Computed values

With r2SCAN+rVV10, we obtain for a free-standing (111) film of 5 cation layers cut from monoclinic (P21/c) ZrO2 (with 3 HCl taken up on each face per 49 Å² cell) (remark: not checked against measurements; sensitive to the arrangement of H; the k-mesh can miss a band edge) an electron affinity (from the bulk band edge, mean of both faces) of 4.91 eV.
With one-shot HSE06 on r2SCAN+rVV10 orbitals and geometries, we obtain for a Pca2_1 HfO2 (011) slab in vacuum (8 cation layers) (c as the polar axis, negative surface decorated with H⁺ and positive surface with OH⁻, 3 of each per 1×2 cell of area 74 Å²) (remark: not checked against measurements; it may have no barrier to the lower form; sensitive to the arrangement of H; only metastable; the k-mesh can miss a band edge) an electron affinity (from the bulk band edge, polarization's positive face) of 1.38 eV and an electron affinity (from the bulk band edge, polarization's negative face) of 1.22 eV.
Calculations on brookite TiO2(210) (Pbca, free-standing slab, 4 cation layers) (orientation given for a 9.2 × 5.4 × 5.1 Å bulk cell, each surface carrying 7 adsorbed H2O per 73 Å²) with one-shot HSE06 on r2SCAN+rVV10 orbitals and geometries (remark: not checked against measurements; some molecules are loosely bound and turn easily; sensitive to the arrangement of H; one-shot gaps come out too wide in this compound; the k-mesh can miss a band edge) yield an electron affinity (mean of both faces) of 3.16 eV and a theoretical band gap (counting any surface states) of 4.33 eV.
Calculations on a substrate-free Hf0.5Zr0.5O2 film 6 cation layers thick, cut parallel to the (001) plane of the monoclinic P21/c crystal (Hf/Zr alternating plane by plane, after adsorption of 2 HF per side per 27 Å² cell) with HSE06 on r2SCAN+rVV10 geometries (remark: not checked against measurements; sensitive to the arrangement of H; the k-mesh can miss a band edge) yield an electron affinity (from the bulk band edge, face with the lower vacuum level) of 2.80 eV.